DFT results

PET-OMat-S (machine-learned potential) run on SnPdTi₆ (P3) finished: transverse sound velocity vt of the polycrystalline aggregate = 2.956 km s⁻¹, elastic Debye temperature θD = 381.8 K
SevenNet-l3i5 (machine-learned potential) run on Mg₄SSe₂Te (C222), C222-ordered finished: transverse sound velocity vt of the polycrystalline aggregate = 2.280 km s⁻¹, elastic Debye temperature θD = 252.0 K
DFT-PBEsol run on RbKNaP (P63mc) finished: transverse sound velocity vt of the polycrystalline aggregate = 2.070 km s⁻¹, elastic Debye temperature θD = 216.9 K
DFT-r2SCAN run on Zn₄Mg₃Te₇ (Cm) finished: transverse sound velocity vt of the polycrystalline aggregate = 1.994 km s⁻¹, elastic Debye temperature θD = 211.9 K
MACE-MPA-0 (machine-learned potential) run on GaNa₂I₃ (C2/c) finished: transverse sound velocity vt of the polycrystalline aggregate = 1.407 km s⁻¹, elastic Debye temperature θD = 141.8 K
DFT-PBEsol run on Ga₂Al₂ScN₅ (Imm2) finished: transverse sound velocity vt of the polycrystalline aggregate = 4.189 km s⁻¹, elastic Debye temperature θD = 617.4 K
Stillinger-Weber (force field) run on Zn₄TeSSe₂ (P1) finished: transverse sound velocity vt of the polycrystalline aggregate = 2.572 km s⁻¹, elastic Debye temperature θD = 298.8 K
PET-OMat-S (machine-learned potential) run on Co₃FeTi₄ (I4/mmm), I4/mmm-ordered, unlike-pair fraction 50% finished: transverse sound velocity vt of the polycrystalline aggregate = 3.089 km s⁻¹, elastic Debye temperature θD = 436.4 K
DFT-r2SCAN run on Y2SiGe (Amm2) finished: transverse sound velocity vt of the polycrystalline aggregate = 3.514 km s⁻¹, elastic Debye temperature θD = 411.6 K
PET-OMat-S (machine-learned potential) run on Zn₃MgSr₄Ge₄ (C2/m) finished: transverse sound velocity vt of the polycrystalline aggregate = 2.478 km s⁻¹, elastic Debye temperature θD = 275.8 K
DFT-r2SCAN run on AlCr₂HfC₂ (P6₃/mmc) finished: transverse sound velocity vt of the polycrystalline aggregate = 3.809 km s⁻¹, elastic Debye temperature θD = 542.9 K
BEEF-vdW run on Al₆NP₄As (P3m1) finished: transverse sound velocity vt of the polycrystalline aggregate = 3.438 km s⁻¹, elastic Debye temperature θD = 426.7 K
DFT-HSE06 run on Sn₃SiO₈ (C222) finished: transverse sound velocity vt of the polycrystalline aggregate = 3.463 km s⁻¹, elastic Debye temperature θD = 503.1 K
DFT-r2SCAN run on RhMn₅ (P4/mmm) finished: transverse sound velocity vt of the polycrystalline aggregate = 2.619 km s⁻¹, elastic Debye temperature θD = 350.6 K
PET-OMat-S (machine-learned potential) run on CdZn2HgSe3Te (Cc) finished: transverse sound velocity vt of the polycrystalline aggregate = 1.779 km s⁻¹, elastic Debye temperature θD = 194.4 K
DFT-PBEsol run on Mg₆FeGe₂ (P6̄2m) finished: transverse sound velocity vt of the polycrystalline aggregate = 2.997 km s⁻¹, elastic Debye temperature θD = 376.3 K